| Crystal | Space group | System | Theory | H − H(I-42d) [meV per atom] |
|---|---|---|---|---|
| orthorhombic HgSiN2 | Pna21 | at 2.5 GPa | PET-MAD-S 1.6 (machine-learned potential) | -1.82 |